the gas-phase ion-pair formation e⁻ + Nb(tBu)Cl4 → Nb(tBu)Cl3⁺ + Cl⁻ + e⁻; r2SCAN-D4//ωB97X-D3(BJ) (remark: not checked against measurements); thermochemical threshold at 0 K: 6.41 eV
the reaction BH2OC(CH3)(CHC(CH3)(O))* → acac* + BH2* on Rh(111), acac: acetylacetonate; rev-vdW-DF2 (remark: this method missed its lab check; a lower, chelated state may have been missed); energy barrier for the surface reaction from the adsorbed initial state: 0.57 eV
hydroxylated m-HfO<sub>2</sub>(-111) (2.3 terminal OH and 2.3 μ-OH per nm²), band of the bend of OH bonded to two Hf (the lower in wavenumber of 2 such; 3 modes per cell) at the reacting site before the step O-H* + TiCl4 → O-TiCl3* + HCl, 1.3 nm² per periodic cell; DFT (PBEsol) (remark: not checked against measurements); out-of-plane IR intensity per cell: 62 km/mol
dehydrated a-SiO<sub>2</sub> surface carrying free OH groups (1.4 per nm²) alongside strained, exposed Si atoms, O atom (bonded to O, and to Si of the surface) of intact adsorbed O3, 0.69 nm⁻² coverage; r2SCAN ΔSCF on r2SCAN+rVV10 geometries (remark: its lab check passed, but had no case like this; one small patch, and a learned potential made the glass; the surface is metastable, as it has a lower form); initial-state contribution to the O 1s core-level shift relative to the substrate peak: 2.08 eV
an As dangling bond (backed by one As, one Ga and one In) near the interface of Al2O3 on As-terminated In0.5Ga0.5As(001), 1.4 Å into the In0.5Ga0.5As from interface 2, the lower As-terminated (001) face of In0.5Ga0.5As against Al2O3, total charge 0, reaction: As-H + H′2 → As-H′ + HH′; HSE06 hybrid DFT (remark: one path at one site in one model; an end point may not be fully relaxed; more than one step, with one saddle converged; the path dips below its start; not checked against measurements); forward energy barrier: 0.88 eV
intermediate in the aqueous cleavage of the Si-O bond of Si(OH)3-OH by F⁻, no further explicit waters, etchant at 1 mol/L, associative path; at this point: adduct; B3LYP-D4/C-PCM; length of the Si–O bond to the leaving group: 1.690 Å; interatomic distance between Si and F in the new bond: 1.790 Å; ∠(new ligand–central atom–leaving group): 88 °
monoclinic gallium(III) oxide, beryllium–zirconium complex (BeGa–ZrGa), charge 0, on the Ga site with 4 O at 1.84 to 1.87 Å and the Ga site with 6 O at 1.94 to 2.08 Å, atom: Be with 4 O at 1.62 to 1.74 Å, part of the defect; PBEsol ΔSCF on r2SCAN geometries (remark: such values missed their lab check, which had only other elements); Be 1s binding energy minus that of beryllium substituting for gallium in charge state -1: 0.50 eV
the gas-phase ion-pair formation e⁻ + MoO2(NMe2)2 → MoO2(NMe2)⁻ + NMe2⁺ (rearranged) + e⁻; ωB97M-V//ωB97X-D3(BJ) (remark: not checked against measurements; far from the other functionals); thermochemical threshold at 0 K: 7.38 eV
ScAl in Pm-3m, no. 221, sulfur interstitial (S<sub>i</sub>), most stable position, S coordination: 2 Al + 4 Sc, S precursor: H<sub>2</sub>S, by-product: H<sub>2</sub>; r2SCAN+rVV10 on rescaled r2SCAN geometries (remark: not checked against measurements); solution energy without ZPE correction: -0.41 eV; solution energy E<sub>sol</sub> with r²SCAN ZPE: -0.48 eV
pentatitanium trisilicide in P6<sub>3</sub>/mcm, no. 193, Mn<sub>5</sub>Si<sub>3</sub> structure, under uniaxial tensile stress along [10-10]; DFT (PBEsol); σ<sub>true</sub> at 1% tensile strain: 2.41 GPa; σ<sub>true</sub> at 2.5% tensile strain: 5.87 GPa; σ<sub>true</sub> at 5% tensile strain: 11.1 GPa; σ<sub>true</sub> at 7.5% tensile strain: 15.9 GPa; σ<sub>true</sub> at 10% tensile strain: 19.8 GPa; σ<sub>true</sub> at 12.5% tensile strain: 23.0 GPa
amorphous Ga-Zn oxide (Ga:Zn = 5:1), O atom (neighbours Ga at 1.77 Å (which has 4 O), Ga at 1.79 Å (5 O)), defect-free, quenched sample 1, 1 eV broadening, energy scale calibrated to ZnO's measured peak; LAK with a full core hole on r2SCAN geometries (remark: not checked against measurements; a learned potential made the glass); O K-edge absorption cross section at the 1st of 2 peaks: 0.87 Mb; O K-edge XAS intensity at the top of peak 2 of 2 (as a cross section): 0.83 Mb
one Br atom on free-standing graphene with a divacancy whose 4 rim atoms are replaced by O; transition-state theory on r2SCAN+rVV10 (remark: not checked against measurements; bonds of the sheet break open; the atom probably desorbs more easily than it passes; rough, by a factor of ten or more; no tunnelling); log₁₀(k/s⁻¹) for through-sheet barrier crossing from the landing site at 25 °C: -44.9; log10 of the pre-exponential factor in s⁻¹ for permeation through the sheet starting where the guest lands, 25 °C: 11.0; log₁₀(k/s⁻¹) for through-sheet barrier crossing from the landing site at 400 °C: -13.7; log10 of the pre-exponential factor in s⁻¹ for permeation through the sheet starting where the guest lands, 400 °C: 11.1
N_Si–H complex near the Si(001)/Si<sub>3</sub>N<sub>4</sub> interface, 4.3 Å from interface 1 on the Si side; HSE06 hybrid DFT (remark: one site in one model; the passivant doesn't stay bonded at the defect; not checked against measurements); passivation reaction energy referenced to molecular H<sub>2</sub> (E<sub>F</sub> at Si mid-gap, negative = exothermic): -0.15 eV
the reaction RuO3* → RuO2* + O* on Al/Ru-terminated RuAl(110); r2SCAN+rVV10//rev-vdW-DF2 (remark: this method puts whole depositions too far uphill; the slab's lower magnetic state isn't used); ΔE of reaction with adsorbates at infinite separation: -0.92 eV
non-crystalline In<sub>2</sub>O<sub>3</sub>, O atom (bonded to 4 In; 3.13 Å from the defect) (the lower in shift of 2 such) at interstitial H (charge -1; as a hydroxyl; nearest metals In at 2.5 Å, In at 2.6 Å, In at 2.7 Å, In at 2.9 Å and In at 3.0 Å); r2SCAN meta-GGA (remark: not checked against measurements; a learned potential made the glass; it may ionize in a larger cell; metals trap two of the electrons, and in HSE06 such forms are almost never as stable as charge +1; without the cell's charged background, about 0.2 eV higher per unit of positive charge; with the core hole its sign may differ); initial-state contribution to the O 1s binding energy shift from the average over O atoms in the defect-free film: -0.25 eV; initial-state oxygen 1s core-electron binding energy minus that of the same atom without the defect: 0.02 eV
amorphous In-Zn oxide (In:Zn = 1:5), In atom (neighbours O at 2.14, 2.17, 2.23, 2.31 and 2.34 Å; H at 1.81 Å; nearest metal Zn at 2.75 Å; 1.81 Å from the defect) at interstitial H (charge -1; as H on metal; nearest metals In at 1.8 Å, Zn at 1.8 Å, Zn at 2.8 Å, Zn at 2.9 Å and Zn at 3.0 Å); HSE06 on r2SCAN geometries (remark: such values missed their lab check, which had only other elements; a learned potential made the glass; usually not the lowest form at this charge); ¹¹⁵In nuclear quadrupole coupling constant (C_Q): 173 MHz; electric field gradient asymmetry parameter: 0.78